- AlGeSe in R-3m: r²SCAN+rVV10 conduction-band effective mass 0.55 m0